DFT results

| formula | space group | system | functional | result |
|---|---|---|---|---|
| ordered W0.5Mo0.5S1.25Te0.75 | Cm | nanosheet, 2 monolayers | PBE+D3(BJ) | average distance from each atom to its closest neighbor 2.477 Å; distance between the outermost atomic planes 10.90 Å; average layer spacing d_avg 6.816 Å |
| ZrTi2N3 | P-3m1 | neutral N vacancy (V_N) (next to 3 Ti and 3 Zr), periodic cell with 24 atoms | LDA | electronic DOS in a window of about ±0.4 eV centered on the Fermi energy 0.405 states/eV per atom |